| Formula | System | Theory | Remark | Result |
|---|---|---|---|---|
| bare W(110) | ordered monolayer of the sulfonic acid C12H26O3S (R-SO3H → RSO3* + ½ H2, R = dodecyl), 3.54 molecules per nm², 1 per cell | BEEF-vdW on rev-vdW-DF2 geometries | not checked against measurements | reaction energy per molecule (from the uncoated surface and the gas, negative if favourable) -2.79 eV; work function of the uncoated surface 5.06 eV |
| pristine α-Al₂O₃(0001) | ordered monolayer of the phosphonic acid C18H39O3P (R-PO(OH)2 → RPO3H* + H*, R = octadecyl, H* on a surface anion), molecular coverage 2.56 nm⁻², 1 per periodic cell | optB88-vdW on rev-vdW-DF2 geometries | not checked against measurements; protons moved, so the layer isn't quite the equation's product; includes a rearrangement of the surface | reaction energy per molecule (from the uncoated surface and the gas, negative if favourable) -6.39 eV |
| bare anatase TiO2(101) | ordered monolayer of the phosphonic acid C12H11O3P (R-PO(OH)2 → RPO3H* + H*, R = biphenyl-4-yl, H* on a surface anion), 5.17 molecules per nm², 2 per cell | rev-vdW-DF2 | not checked against measurements; not every molecule is bonded to the surface; protons moved, so the layer isn't quite the equation's product | reaction energy per molecule (from the uncoated surface and the gas, negative if favourable) -1.92 eV; reaction energy per area (from the uncoated surface and the gas, negative if favourable) -9.9 eV/nm² |
| bare (111)-oriented copper surface | ordered monolayer of the thiol C12H10S (R-SH → RS* + ½ H2, R = biphenyl-4-yl), molecular coverage 5.21 nm⁻², 2 per periodic cell | rev-vdW-DF2 | not checked against measurements; without the metal adatoms that real thiolates bind | reaction energy per molecule (from the uncoated surface and the gas, negative if favourable) -1.26 eV; reaction energy per area (from the uncoated surface and the gas, negative if favourable) -6.6 eV/nm² |